According to r²SCAN+rVV10, the reaction O-SiMe(OMe)2* + H2O → O-SiMe(OH)(OMe)* + MeOH (co-reactant's ligand exchange; following O-H* + SiMe(OMe)3 → O-SiMe(OMe)2* + MeOH; the grafted Si is bonded to one O of the surface) on hydroxylated α-cristobalite SiO2(101) (single silanols, 4.9 OH/nm²) (computational cell spanning 1.63 nm^2) has a calculated gap of the thin slab with its surface states (before the step) of 6.45 eV, a calculated gap of the thin slab with its surface states (at the transition state) of 5.26 eV and a calculated gap of the thin slab with its surface states (after the step, with any gaseous product gone) of 5.87 eV.